Calculated properties

| Formula | Symmetry | Case | Theory | Remark | Substitution energy [eV] |
|---|---|---|---|---|---|
| Mg3Cu8Zn | Cm | Li substituting for Cu (site 3 of 4), 1 in 24 | LDA | doubtful: it includes the strain energy of another functional's geometry | 0.2 |
| Y2CS | R-3m | Si substituting for C, 1 in 7 | PBEsol | - | 0.5 |
| tetragonal BaIrGe3 | I4mm | Sb_Ge center (4-fold site), on 1 of 15 sublattice sites | optB88-vdW | doubtful: it includes the strain energy of another functional's geometry | 0.1 |
| orthorhombic CaPt2GaSi | Cmme | Zn_Pt center (5-fold site), on 1 of 12 sublattice sites | r2SCAN | - | 1.5 |
| tetragonal La2IrRhP2O2 | P-4m2 | Mo_Rh center, on 1 of 4 sublattice sites | r2SCAN | - | -0.6 |
| rhombohedral Mg3YRhNi7 | R3m | Co_Rh center, on 1 of 4 sublattice sites | r2SCAN | doubtful | 1.0 |
| μ-Ta6Co7 | - | Zn_Co center (6-fold site), on 1 of 28 sublattice sites | PBEsol | - | 0.2 |
| CaZnIn5 | P4/mmm | Hg substituting for Zn, 1 in 4 | r2SCAN+D3(BJ) | - | 0.2 |
| orthorhombic Fe4CoB2Si | Fmmm | Ga_B center, on 1 of 8 sublattice sites | optPBE-vdW | doubtful: it includes the strain energy of another functional's geometry | 1.9 |
| rhombohedral Nb3Mo3SnGe | R3 | In_Sn center, on 1 of 4 sublattice sites | r2SCAN+SOC | - | 0.6 |
| tetragonal Ag5ZnIn | P4/mmm | Si_In center, on 1 of 4 sublattice sites | SevenNet-l3i5 (machine-learned potential) | - | 0.9 |
| hexagonal Ti4AuSbN2 | P-6m2 | Sn_Sb center, on 1 of 4 sublattice sites | r2SCAN+SOC | - | -0.2 |
| hexagonal LaZnIn | P63mc | Hg_In center, on 1 of 8 sublattice sites | r2SCAN | - | 0.4 |
| B11 TiAu | P4/nmm | In substituting for Ti, 1 in 16 | HSE06 | - | 1.0 |
| Ag2HgSnSe4 | Pmn21 | Si substituting for Sn, 1 in 4 | r2SCAN | - | -0.2 |
| triclinic TeI4 | P-1 | Se_I center (1-fold site), on 1 of 24 sublattice sites | PET-OMat-S+D3(BJ) (machine-learned potential) | - | 1.4 |
| trigonal NbW3S6Te2 | P3m1 | Cl_S center (site 2 of 6), on 1 of 18 sublattice sites | r2SCAN+SOC | doubtful: it includes the strain energy of another functional's geometry | 0.6 |
| Zr3TiO8 | Fmm2 | Hf substituting for Zr (4-fold site), 1 in 6 | r2SCAN | doubtful | -0.3 |
| hexagonal TaNi | P63/mmc | Pd_Ni center, on 1 of 18 sublattice sites | r2SCAN | - | 0.2 |
| cubic TiRh3 | Pm-3m | Y_Rh center, on 1 of 24 sublattice sites | OFR2 | doubtful: it includes the strain energy of another functional's geometry | 1.1 |
| GaB5P6 | P1 | Ge substituting for B (site 3 of 5), 1 in 10 | PBEsol | doubtful: it relaxed to a cell whose proportions differ from the given one's by over 8% | 2.0 |
| TiAl | P3m1 | Ta substituting for Ti (site 1 of 5), 1 in 20 | PBEsol | - | 0.3 |
| tetragonal MgIn2SnAs4 | I-42m | Zn_Mg center, on 1 of 4 sublattice sites | PBEsol | - | 0.6 |
| orthorhombic Hf3InN | Cmcm | Pb_In center, on 1 of 6 sublattice sites | PET-OMAD-S (machine-learned potential) | - | 0.4 |
| tetragonal Pt4GaSi | P4/mmm | Ge_Ga center, on 1 of 4 sublattice sites | r2SCAN+SOC | - | 0.6 |
| rhombohedral CsZn2BO3Cl2 | R32 | N_O center, on 1 of 12 sublattice sites | SevenNet-l3i5+D3(BJ) (machine-learned potential) | - | 4.5 |
| Sr2Pd4CuGe3 | C222 | Au substituting for Pd (site 2 of 3), 1 in 12 | r2SCAN | - | 0.6 |
| Y6Pt13Ga4 | Im-3m | Ir substituting for Pt (6-fold site), 1 in 26 | r2SCAN | - | 0.7 |
| hexagonal BaZnGa | P63/mmc | Sr_Ba center, on 1 of 8 sublattice sites | SevenNet-l3i5 (machine-learned potential) | - | 0.0 |
| cubic PdAl2 | Fm-3m | Sc_Al center, on 1 of 16 sublattice sites | r2SCAN-L | - | 0.1 |
| monoclinic LiInP2O7 | P21 | Na_Li center, on 1 of 6 sublattice sites | MS1 | doubtful: it includes the strain energy of another functional's geometry | 0.3 |
| monoclinic CSiO4 | P21 | Ga_C center, on 1 of 4 sublattice sites | r2SCAN | - | -1.5 |